1. a free-standing (100) film of 6 cation layers cut from polar orthorhombic (Pca21) Hf0.5Zr0.5O2, polar axis c, Hf and Zr in alternate planes, 1×2 cell, bare, doped with 2 Dy for Hf and 1 O vacancy per 51 Å² cell, dopants in the second cation layer at the face with the lower vacuum level before doping: one-shot HSE06 on r2SCAN+rVV10 orbitals and geometries (remark: the same calculation in r2SCAN+rVV10 missed its lab check; the doped film is only metastable; the doped film is only metastable with the dopants in the middle; includes a rearrangement of a face with the dopants in the middle) segregation energy of Dy from the film's middle, negative if favorable -0.042 eV per Dy